## NbWS$_2$Te$_2$ (space group Cm), 2D sheet, 1-layer
TM results
remark: doubtful: it includes the strain energy of another functional's geometry
ΔE$_f$: -0.63 eV per atom

## (110)-oriented MgScZnIn surface (space group F$\bar{4}$3m), 16.8-Å-thick slab
LDA results
remark: doubtful: it includes the strain energy of another functional's geometry
surface energy per unit area: 1.21 J/m^2

## ZrAu3 (space group Pmmn), (100) surface, 12.0 Å film
PBEsol results
surface energy per unit area: 1.49 J/m^2

## Rb2AgCl7 (space group C2/m), (010) surface, 13.7 Å film
r2SCAN+D3(BJ)-ATM results
surface energy per unit area: 0.20 J/m^2

## NbMoW12Al2 (space group C2/m)
AM05 results
DOS within ~0.4 eV of E$_F$: 0.601 states/eV per atom

## Ru$_3$Pt$_2$Ni (space group P3m1)
PBEsol results
lattice parameter a: 2.705 angstrom
unit cell dimension c: 12.81 angstrom
ρ$_{calc}$: 15.39 g/cm3
avg. NN distance r$_{NN}$: 2.606 angstrom
minimum interatomic distance: 2.520 angstrom

## Sn$_3$GeSi$_{10}$ (space group Cm), neutral Ge-on-Si antisite defect (site 2 of 10), 42-atom cell, μ$_i$ = μ$_i$(pure element)
PBEsol results
formation energy E$_f$: -0.05 eV

## La$_4$AuBr$_5$ (space group C2/m)
r2SCAN results
minimum interatomic distance: 2.964 angstrom